DFT results

Compound & Symmetry & Method & Formation energy [eV/atom] \\
\hline
FeMoCl6 & P-31m & r2SCAN+U+rVV10 & -1.14 \\
CaTa2Ni4 & I4/mmm & DFT (r2SCAN) & -0.20 \\
monoclinic NiPa & P2$_{1}$/m & DFT (r2SCAN) & -0.34 \\
monoclinic VCu$_{3}$S$_{3}$ & C2/m & r2SCAN+rVV10 & -0.53 \\